Computed values

orthorhombic AlGaN₂(100) [wurtzite (11-20)] on orthorhombic perovskite NaMgF₃(010); r²SCAN+rVV10; work of separation per unit area: 1.96 J m-2; d_min (film–substrate): 1.85 Å; interface dipole potential: 1.32 eV
cubic VN(100) on tetragonal PbClF(001); r²SCAN+rVV10; d_min (film–substrate): 2.64 Å; interface dipole potential: -0.227 eV